Computed values

## Ir$_2$Ni$_8$Zn (C2/m, #12), (001) surface, 10.9 Å thick film
HISS results
remark: doubtful
work function: 4.52 eV

## SrMg$_5$In$_2$ (Immm, #71), (010) surface, 13.0 Å thick film
HSE results
work function: 3.53 eV

## ZrAu2Ga, (110) film, about 9 Å thick, with Pd for the outermost Au
GGA-PBEsol results
work function: 3.98 eV

## RuNiSi (Pnma, #62), (100) surface, 8.2 Å thick film
LDA results
work function: 4.65 eV

## HfTaC$_2$ (P4/nmm, #129), (110) surface, 4.5 Å thick film
r²SCAN results
work function: 3.04 eV

## CaCu$_2$In (Pmma, #51), (001) surface, 7.2 Å thick film
HISS results
work function: 3.84 eV

## MnFe$_2$Ge, (110) thin film, thickness of about 8 Å, with substitution of the outermost Fe by Ru
GGA-PBEsol results
remark: doubtful
work function: 4.80 eV

## Sr$_2$PtSn$_6$ (P$\bar{3}$m1, #164), (10$\bar{1}$0) surface, 11.6 Å thick film
r²SCAN results
work function: 3.17 eV

## Pt7Pd2 (P-31m), (0001) surface, 20.3 Å film
r2SCAN+rVV10 results
work function: 5.82 eV

## MnP-type PtGe (Pnma, #62), (110) surface, 4.7 Å thick film
r2SCAN+SOC results
work function: 4.83 eV

## BaRh2In (P63/mmc), (10-10) surface, 8.0 Å film
HSE results
work function: 2.82 eV

## Sc6Se5 (C2/m), (110) surface, 10.8 Å film
MVS results
work function: 2.97 eV

## Y3NiCu2Al3 (P-62m), (10-10) surface, 6.0 Å film
HSE results
work function: 2.73 eV

## Nb$_5$Pd$_2$ (I4/mmm, #139), (100) surface, 6.6 Å thick film
GGA-PBEsol results
work function: 3.92 eV

## Pd4Te (P-421c), (110) surface, 3.8 Å film
HISS results
work function: 5.03 eV

## Ti$_2$VSi$_2$Ge (Cmmm, #65), (010) surface, 8.6 Å thick film
optB88-vdW results
work function: 3.72 eV

## HfTiSi (P4/nmm, #129), (101) surface, 9.9 Å thick film
rev-vdW-DF2 results
work function: 3.44 eV

## WAg (Cmme, #67), (100) surface, 4.7 Å thick film
LDA results
work function: 4.58 eV

## PtBi2 (Pnnm), (010) surface, 10.2 Å film
vdW-DF-cx results
work function: 4.10 eV

## W5Mo (C2/m), (110) surface, 12.0 Å film
r2SCAN+SOC results
work function: 4.11 eV

## RhPt$_5$, (100) thin film, thickness of about 10 Å, with substitution of the outermost Pt by Ir
TM results
work function: 5.64 eV

## Hf2Pt2GaBi, (110) film, about 9 Å thick, with As for the outermost Bi
GGA-PBEsol results
work function: 4.20 eV

## ZrTi$_2$Ni$_9$ (R$\bar{3}$m, #166), (0001) surface, 6.2 Å thick film
r²SCAN results
work function: 4.93 eV

## Lu$_2$Au$_2$In (P4/mbm, #127), (100) surface, 11.6 Å thick film
HSE results
work function: 3.61 eV